We ran GGA-PBEsol on SrScSn2Si2 (Amm2) and found that its density of states N(E) averaged over approximately EF ± 0.2 eV is 0.432 states/eV per atom.
When Pb substituting for Ag in RbAgO (I4/mmm) (1 in 12) is calculated with LDA (remark: doubtful: it includes the strain energy of another functional's geometry), the substitution energy E_sub is 0.40 eV.
When a sheet of SnSSe (Cm) (2 ML) is calculated with PBE+D3(BJ), the average nearest-neighbor distance is 2.637 Å, the thickness excluding van der Waals radii is 9.198 Å and the average layer-to-layer distance is 5.948 Å.
When the (101) surface plane of BaCo2As2 (I4/mmm) (film 11.0 angstroms in thickness) is calculated with MACE-MPA-0 (machine-learned potential), the surface energy γ is 0.92 J/m².